compound & space group & theory & spin magnetic moment of Ti [μ_B] \\
\hline
tetragonal Na2Ti2As2O & I4/mmm & AM05 & 0.00 \\
γ-TiAl & P4/mmm & r2SCAN0 & 1.21 \\